DFT results

At the GGA-PBEsol level, a neutral scandium-site vacancy (VSc) in intermetallic ScFe₄Ga (F4̄3m) (simulation box of 24 atoms) shows a density of electronic states g(E) within roughly 0.4 eV on either side of the Fermi level of 0.967 states/eV per atom, a spin polarization near the Fermi level of -9.26 %, a total spin magnetic moment of the cell of 26.08 μ_B and a maximum local spin moment of 1.752 μ_B.
According to HSE, Si substituting for Ge (next to 1 Ge and 3 Sn) in Sn2Ge3C (Cm) (1 in 18) has a density of electronic states g(E) within roughly 0.4 eV on either side of the Fermi level of 0.031 states/eV per atom.
At the v2-sregTM level, a neutral nickel antisite on the platinum site (NiPt) in intermetallic CoPtPdNi (I4̄m2) (simulation box of 32 atoms) shows a density of electronic states g(E) within roughly 0.4 eV on either side of the Fermi level of 1.056 states/eV per atom, a spin polarization near the Fermi level of -56.62 %, a total spin magnetic moment of the cell of 26.91 μ_B and a maximum local spin moment of 1.957 μ_B.
At the MS-PBEl level, BaZn5 (Cmcm) shows a density of electronic states g(E) within roughly 0.4 eV on either side of the Fermi level of 0.384 states/eV per atom.